First-principles data

AM05 predicts that hexagonal CuCaSi2 [#194] (remark: doubtful: the k-mesh, or the interpolation on it, may be too coarse) has a density of states within about 0.2 eV of the Fermi level of 0.316 states/eV per atom. GGA-PBEsol gives Al4SiGe3O14 [R-3m] (remark: without LO-TO splitting) a highest zone-center phonon frequency of 983 cm⁻¹. GFN1-xTB (tight binding) gives orthorhombic Si2Ge3C [#44] (at 10 GPa) (remark: without LO-TO splitting) a highest zone-center phonon frequency of 578 cm⁻¹. SevenNet-0 (machine-learned potential) gives trigonal Zn2VNb3C2 [#156] a volume of 14.2 Å³ per atom. GFN1-xTB (tight binding) predicts that InGaN2 [P3m1] (-1% uniaxial strain along [0001]) has a lowest optical phonon at the zone centre (negative if imaginary) of 77.84 cm⁻¹. DFT-LDA gives orthorhombic W4SiC3 [#42] (remark: doubtful: it includes the strain energy of another functional's geometry) an energy of mixing from WC and WSi in the P-6m2 structure of 340.0 meV/atom. GGA-PBEsol predicts that cubic In4SbBi3 [#215] has a volume of 37.1 Å³ per atom. optB86b-vdW gives tetragonal AlGa2InP4 [#115] (+0.5% biaxial strain in the (001) plane) an energy relative to the unstrained cell of 0.381 meV/atom and a mean in-plane stress, positive in tension of 0.575 GPa. r²SCAN+rVV10 predicts that orthorhombic W2S3Te [#44] has a formation energy of -0.73 eV per atom. GGA-PBEsol predicts that tetragonal Al2GaInSb4 [#82] (remark: doubtful) has a mean electronic relative permittivity of 14.76, a mean lattice thermal conductivity at 300 K of 15.07 W/(m K), a lattice thermal conductivity across the c axis at 300 K of 15.64 W/(m K), a lattice thermal conductivity along the c axis at 300 K of 13.93 W/(m K), a mean lattice thermal conductivity at 300 K with a single isotope of each element of 15.19 W/(m K) and a long-wavelength refractive index (mean over directions) of 3.842. DFT-LDA predicts that cubic InCo7 [#225] (on the lattice of Rh7In) has a net magnetic moment of 1.40 μB per atom. r²SCAN+rVV10 predicts that Sc2RhNi [P4/mmm] has a density of states within about 0.2 eV of the Fermi level of 0.484 states/eV per atom and a mean Fermi velocity of 5.170 10⁵ m/s. r²SCAN+D4 predicts that B4 zinc monoxide (-1.5% biaxial strain in the (10-10) plane) has an energy relative to the unstrained cell of 3.025 meV/atom and a mean in-plane stress, positive in tension of -2.728 GPa. GGA-PBEsol predicts that monoclinic Sb3AlNAs3 [#8] (+3% biaxial strain in the (001) plane, other dimensions held) (remark: without LO-TO splitting) has a highest zone-center phonon frequency of 654 cm⁻¹. optPBE-vdW gives tetragonal Li2PtCa [#123] (on the lattice of CaPtAu2) a computed band gap of 0.00 eV. PET-OMAD-S (machine-learned potential) predicts that rhombohedral Ga3In4P3As4 [#160] has a formation energy of -0.23 eV per atom. HSE gives Cs4Sn3PbSb4 [P3m1] (-0.8% biaxial strain in the (10-10) plane) a computed band gap of 0.48 eV. HSE predicts that In2GaAlN4 [P3m1] has a computed smallest direct gap of 1.549 eV. DFT-LDA gives orthorhombic PbPtAl2Sr [#42] a volume of 21.9 Å³ per atom. MACE-MPA-0 (machine-learned potential) predicts that tetragonal AgCuNi6Co4 [#139] has a formation energy of 0.06 eV per atom. r²SCAN predicts that V4Rh4ZnIn3 [I4mm] has a volume of 16.0 Å³ per atom. r²SCAN gives tetragonal Ta2Ti [#139] a resistivity times mean free path, ρλ (in the basal plane) of 4.390 10⁻¹⁶ Ω m² and a resistivity times mean free path, ρλ (along c) of 6.457 10⁻¹⁶ Ω m². optB86b-vdW predicts that half-Heusler TiPtGe [F-43m] (+3% biaxial strain in the (110) plane, other dimensions held) has an energy relative to the unstrained cell of 33.05 meV/atom and a mean in-plane stress, positive in tension of 9.301 GPa. MACE-MPA-0 (machine-learned potential) gives Sr2Ca2Ru4SiGe3 [I4mm] (+2.4% biaxial strain in the (001) plane) an energy relative to the unstrained cell of 11.55 meV/atom and a mean in-plane stress, positive in tension of 3.513 GPa.